DFT results

- elementary step CCHCHCHCC* + O* → CCCHCHCC* + OH* on Rh(100): RPBE//rev-vdW-DF2 (remark: not checked against measurements) energy of reaction with all species adsorbed separately -0.03 eV
- reaction AlH2(dmap)* → AlH2* + dmap* on Al/Cu-terminated η2-CuAl(001) (axes b < c < a), dmap: 1-dimethylamino-2-propoxide: rev-vdW-DF2 (remark: this method puts whole depositions too far uphill) energy of reaction with all species adsorbed separately 0.59 eV